bare Ru(0001), reaction C3H8ClSi* + H2O → SiMe3Cl + OH* at a full inhibitor layer of chlorotrimethylsilane (bound by SiMe3Cl → SiC3H8Cl* + ½ H2; 1.9 per nm²), 1.57 nm² cell | RPBE//r2SCAN+rVV10 (remark: r2SCAN+rVV10 missed its lab check on layers' densities and losses; some of the layer's molecules broke further as it was packed; the reference surface relaxed to a lower form; the surface rearranged as it relaxed) | reaction energy (from the separated reactants to the adsorbed products): -0.21 eV | reaction energy (from the separated reactants to the separated products): -1.05 eV | reaction energy (from the separated reactants to the separated products, with the surface annealed): -1.26 eV | desorption energy of the gaseous product: -0.83 eV
bare Ir(111), surface Ir atom (bonded to H and 9 Ir, and to C of the adsorbate; level with the adsorbate-free surface's top heavy atom) beside intact adsorbed CoCp2, coverage 0.98 per nm² | r2SCAN ΔSCF on r2SCAN+rVV10 geometries (remark: its lab check passed, but had no case like this; partly dissociated, with a bond stretched by over 18%) | core-level Ir 4f7/2 binding energy (from the Fermi level, calibrated to one measured line): 60.61 eV | core-level Ir 4f7/2 binding-energy shift (relative to the substrate's own line): -0.20 eV | initial-state part of the Ir 4f7/2 shift (relative to the substrate's own line): -0.28 eV | final-state (screening) part of the Ir 4f7/2 shift (relative to the substrate's own line): 0.08 eV
low-density non-crystalline InGaZnO₄ (mass density 5.24 g/cm³), O atom (bonded to 1 In, 1 Ga and 1 Zn; to 1 In, 1 Ga and 2 Zn without the defect; 3.37 Å from the defect) at an O vacancy holding two H (charge +2; as one H on metal and a hydroxyl; the missing O was bonded to 2 In and 1 Ga; nearest metals Ga at 1.8 Å, In at 2.3 Å, In at 2.4 Å, Ga at 3.2 Å and In at 3.4 Å) | r²SCAN (remark: not checked against measurements; a learned potential made the glass; without the cell's charged background, about 0.2 eV higher per unit of positive charge; with the core hole its sign may differ) | initial-state O 1s binding-energy shift (relative to its element's mean in the defect-free film): -0.22 eV | initial-state O 1s binding-energy shift (relative to the same atom without the defect): -0.07 eV
wurtzite gallium nitride in P6₃mc, Na-for-Ga substitution, charge 0, spin 1, about Cs symmetry, nucleus: Ga with 4 N at 1.93 to 1.94 Å, 1.94 Å from the atom with the most spin, mean of 2 alike, the higher in isotropic coupling's size of 2 such | DD-PBE0 on HSE06 geometries (remark: the isotropic part lacks core polarization) | isotropic ⁶⁹Ga hyperfine coupling a: -49.4 MHz | axial ⁶⁹Ga hyperfine coupling b (A∥ = a + 2b): 0.67 MHz
the gas-phase reaction Al(CH2CHCH2)(C2H5)2 → Al(CH2CHCH2) + CH3CH2CH2CH3 | ωB97M-V//PBE0-D3(BJ) (remark: not checked against measurements) | reaction enthalpy at 298 K: 97.6 kJ/mol
H-terminated Si(110) (apart from the reaction site), band of the Si-Cl stretch of Cl bonded to Si (one mode per cell) at the reacting site after the step SiH2Cl2(g) → SiH2Cl* + Cl* (at two bonded surface atoms (bare Ge and bare Ge)), 1.3 nm² cell | rev-vdW-DF2 (remark: not checked against measurements; the product may have lower forms) | infrared intensity (per cell, field normal to the surface): 26 km/mol
BN in F-43m, interstitial Zn | r²SCAN (remark: the spin is unsure; a lower state may be missing) | unpaired electrons (charge +2): 0.0
W(110) with a terrace F coverage of 0.9 nm⁻², etch step *W + *F → WF(g) (the W is an adatom, and takes F from the terrace), 1.13 nm² cell | RPBE//r2SCAN+rVV10 (remark: not checked against measurements; the open-shell product is less sure) | reaction energy (to the separated products): 5.63 eV | desorption energy of the gaseous product (from its lowest adsorbed form found): 6.53 eV
amorphous indium gallium zinc oxide with an atomic ratio of In:Ga:Zn = 1:3:6, O atom (bonded to 2 In and 1 Zn; to 1 In, 1 Ga and 1 Zn without the defect; 2.67 Å from the defect) at an O vacancy holding two H (charge 0; as two H on metals; the missing O was bonded to 1 Ga and 3 Zn; nearest metals Zn at 2.0 Å, Zn at 2.1 Å, Ga at 2.6 Å, Zn at 2.8 Å and Zn at 3.3 Å) | LAK on r2SCAN geometries (remark: such values missed their lab check; a learned potential made the glass) | quadrupole coupling C_Q of ¹⁷O: 3.74 MHz
Al(NEt2)3 adsorbed on hydroxylated α-Al2O3(0001), with 15.3 bridging OH per nm², coverage 0.73 per nm², intact | ωB97M-V//r2SCAN+rVV10 (remark: not checked against measurements; counts from the monomer, though the vapour can be largely dimers; a bond of the surface opens) | adsorption energy (negative if bound): -1.83 eV
AlH₂F_ads on rhodium (111) | detailed balance with unit sticking on rev-vdW-DF2 (remark: this method missed its lab check on binding energies; a bond is so stretched that an adsorbate may be little more than its pieces) | log10 of the desorption rate constant in s⁻¹ (200 °C): -21.0 | log10 of the desorption rate constant in s⁻¹ (300 °C): -14.6 | log10 of the desorption rate constant in s⁻¹ (400 °C): -10.1
substitutional S on the Ge site in a freestanding puckered GeS monolayer | HSE06 (remark: the same atoms are lower as another defect; one charge is never the lowest in HSE06 (negative U); such values missed their lab check) | transition level above valence band (0/-1): 1.81 eV | transition level below conduction band (0/-1): 0.65 eV | transition level relative to the vacuum level (0/-1): -3.78 eV
gas-phase reaction Y(OiPr)3 + H2O → Y(OH)(OiPr)2 + iPrOH | CCSD(T)//PBE0-D3(BJ) (remark: not checked against measurements) | reaction enthalpy at 298 K: 10.1 kJ/mol
H2S adsorbed on graphite(0001), coverage 0.77 per nm², intact | RPA@PBEsol//r2SCAN+rVV10 | adsorption energy (negative if bound): -0.15 eV
second transition state in the aqueous cleavage of the B-O bond of [B(OH)2F-OSiH3]⁻ (a cluster model of borosilicate glass) by H3PO4, 3 further explicit waters, etchant at 1 mol/L, dissociative path; at this point: B-O forms | ωB97M-V/SMD//B3LYP-D4 | intrinsic atomic orbital charge on the central B: 0.99 e | intrinsic atomic orbital charge on the leaving O: -0.91 e | B-O Wiberg bond order (forming bond): 0.24
a-SiO₂ slab with 4.1 surface OH per nm², reaction O-H* + HfCpCl3 → O-Hf(C5H5)Cl2* + HCl (HfCpCl3 = trichloro(cyclopentadienyl)hafnium) at a full inhibitor layer of bis(dimethylamino)dimethylsilane (bound by SiMe2(NMe2)2 + H* → SiC4H12N* + C2H7N; 2.1 per nm²), less one molecule per cell,, 1.45 nm² cell, gas at 10 Pa | transition-state theory on r2SCAN+rVV10 (remark: not checked against measurements; one patch of a glass that a learned potential made; the reference layer relaxed to a lower form; the slab has a lower form; with estimated vibrations) | Arrhenius activation energy of the reaction from the adsorbed state (250 °C): 0.61 eV | log10 of the prefactor of the reaction from the adsorbed state in s⁻¹ (250 °C): 12.6 | log10 of the rate constant of the reaction from the adsorbed state in s⁻¹ (250 °C): 6.7 | log10 of the reverse rate constant in s⁻¹ (250 °C): 9.0 | Arrhenius activation energy of desorption of the gaseous product (250 °C): 0.22 eV | log10 of the prefactor of desorption of the gaseous product in s⁻¹ (250 °C): 14.5
HCl/GaP(110) adsorption system with a bare substrate, coverage 0.80 per nm², intact | r2SCAN+rVV10 (remark: at best metastable, as a reacted form is lower in r2SCAN+rVV10) | deformation energy of the surface: 0.03 eV | deformation energy of the adsorbate: 0.00 eV | interaction energy of the deformed adsorbate and surface: -0.39 eV | nonlocal dispersion term of the adsorption energy: -0.13 eV | zero-point energy change on adsorption: 0.04 eV | highest harmonic wavenumber of the adsorbate: 2877 cm-1
S-covered NiAl(110) at a coverage of 17.3 S atoms/nm², starting from the clean surface, 0.92 nm² cell | r2SCAN+rVV10 (remark: a rebuilt layer, which a real surface needn't reach; from a provisional projection; r2SCAN+rVV10's magnetism here may be an artefact) | mean ICOHP of the intact back bonds to Al before the modification (surface Ni bonded to 1 S of the added atoms): -1.30 eV | mean ICOHP of the intact back bonds to Al after the modification (surface Ni bonded to 1 S of the added atoms): -1.36 eV
rutile TiO₂ with 2 Ti replaced by Al and 1 oxygen vacancy in a supercell of 24 formula units, lowest arrangement found, stress-free, space group Cm, the ideal rutile cell's axes a ≤ b | GGA-PBEsol (remark: not checked against measurements) | lattice constant a: 4.582 Å | lattice constant b: 4.582 Å | lattice constant c: 2.939 Å | volume per formula unit: 30.85 Å³ | largest deviation of a cell angle from 90°: 0.7 degrees
a free-standing (100) film of 5 cation layers cut from non-polar orthorhombic (Pbcn) HfO2, indexed on a 4.9 × 5.7 × 5.2 Å cell, bare | one-shot HSE06 on r2SCAN+rVV10 orbitals and geometries (remark: not checked against measurements; the k-mesh can miss a band edge) | electron affinity (from the bulk band edge, mean of both faces): 2.29 eV
the gas-phase dissociative electron attachment e⁻ + V(O)Me → VO + CH3⁻ | B2GP-PLYP-D3(BJ)//ωB97X-D3(BJ) (remark: not checked against measurements) | thermochemical threshold energy at 0 K: 2.29 eV
beta-silicon nitride, defect pair of a C-for-N substitution and a P-for-Si substitution, charge 0, C1 symmetry | HSE06 at r2SCAN's lattice | bond length C-P (at the defect): 1.663 Å
tin impurity at the CSL Σ5 (310)[001] symmetric tilt boundary in fcc gold, most stable site, one solute atom per 0.54 nm² | r²SCAN | shortest Sn-Au distance from the solute: 2.85 Å | Bader charge of the Sn solute: 0.90 e | Voronoi volume of the Sn solute: 20.9 Å³
perovskite SrTiO3 with 1 Mg for Ti and 1 O vacancy in 8 formula units, lowest arrangement found, stress-free, space group P1, pseudocubic axes a ≤ b ≤ c, single domain at 0 K and fixed strain | GGA-PBEsol (remark: the same calculation in r2SCAN+rVV10 missed its lab check; the cell is polar, so this may be a frozen ferroelectric's response; omits the quantum motion that keeps real SrTiO3 non-polar) | permittivity between fields of ±1 MV/cm (along c): 194 | polarization induced by 1 MV/cm (along c, in the stiffer sense): 16.34 μC/cm² | energy density stored at 1 MV/cm (along c, in the stiffer sense): 5.74 J/cm³ | polarization induced by 1 MV/cm (along c, in the softer sense): 17.76 μC/cm² | energy density stored at 1 MV/cm (along c, in the softer sense): 6.03 J/cm³